First-principles data

r2SCAN run on WCo7 in P-6m2, Co 2p, reference: CoTe2, in space group 164 finished: electron binding energy with the Fermi level taken as zero = 778.29 eV, shift in binding energy = 0.23 eV, core-level shift in the initial-state approximation = 0.72 eV, BE shift due to core-hole screening = -0.49 eV
r2SCAN run on A15 Ti3Ir in Pm-3n, Ir 4f core level, reference: iridium, in space group 225 finished: electron binding energy with the Fermi level taken as zero = 60.14 eV, shift in binding energy = -0.66 eV, core-level shift in the initial-state approximation = -0.87 eV, BE shift due to core-hole screening = 0.21 eV
r2SCAN run on C40 VSi2, V 2p, reference: vanadium, in space group 229 finished: electron binding energy with the Fermi level taken as zero = 512.37 eV, shift in binding energy = 0.27 eV, core-level shift in the initial-state approximation = 0.31 eV, BE shift due to core-hole screening = -0.04 eV
r2SCAN run on TiAs in P63/mmc, Ti 2p core level, reference: titanium, in space group 194 finished: electron binding energy with the Fermi level taken as zero = 454.38 eV, shift in binding energy = 0.58 eV, core-level shift in the initial-state approximation = 0.77 eV, BE shift due to core-hole screening = -0.20 eV
r2SCAN run on ZrAu2 in I4/mmm, Zr 3d, reference: zirconium, in space group 194 finished: electron binding energy with the Fermi level taken as zero = 179.93 eV, shift in binding energy = 1.13 eV, core-level shift in the initial-state approximation = 1.25 eV, BE shift due to core-hole screening = -0.12 eV
HSE06 run on CaMgRhIn3 in Pmma, Rh 3d5/2 finished: electron binding energy with the Fermi level taken as zero = 304.61 eV
r2SCAN run on Dy3Ga2 in I4/mcm, Ga 2p, reference: gallium, in space group 64 finished: electron binding energy with the Fermi level taken as zero = 1115.39 eV, shift in binding energy = -1.01 eV, core-level shift in the initial-state approximation = -0.91 eV, BE shift due to core-hole screening = -0.10 eV
r2SCAN run on LaPd4CuIn2 in R-3m, Cu 2p, reference: copper, in space group 225 finished: electron binding energy with the Fermi level taken as zero = 932.31 eV, shift in binding energy = -0.39 eV, core-level shift in the initial-state approximation = -0.66 eV, BE shift due to core-hole screening = 0.26 eV